According to DFT-r2SCAN, an O vacancy near the interface of SiO2 on Si3N4 (2.6 Å into the amorphous SiO2 from interface 2, at a site bonded to 2 Si) (remark: one site in one model; one charge is only metastable; the same calculation in HSE06 missed its lab check) has a thermodynamic charge-state transition energy (+1/0) measured from the valence band top of amorphous Si3N4 of -0.40 eV.